DFT results

Crystal	Space group	Case	Method	Surface formation energy [J/m^2]
vanadium cobalt zinc silicide (V<sub>12</sub>Co<sub>8</sub>ZnSi<sub>3</sub>)	R-3m	(10-11) facet	r²SCAN	2.57